- non-crystalline SiO2 with 4.1 surface OH groups per square nanometer, tetrakis(dimethylamido)hafnium adsorbed on a full inhibitor layer of 2,2,6,6-tetramethyl-3,5-heptanedione (enol) (bound by Hthd + OH* → C11H19O2* + H2O; 1.4 per nm²), 1.45 nm² cell: transition-state theory on HSE06-D3(BJ)//r²SCAN+rVV10 (remark: not checked against measurements; one patch of a glass that a learned potential made; the reference layer relaxed to a lower form; the slab has a lower form; with estimated vibrations) activation energy for molecular desorption from the Arrhenius equation at 250 °C 0.78 eV, lg(k_des/s⁻¹), molecular desorption, T = 150 °C 9.7, lg(k_des/s⁻¹), molecular desorption, T = 250 °C 11.5, lg(k_des/s⁻¹), molecular desorption, T = 350 °C 12.7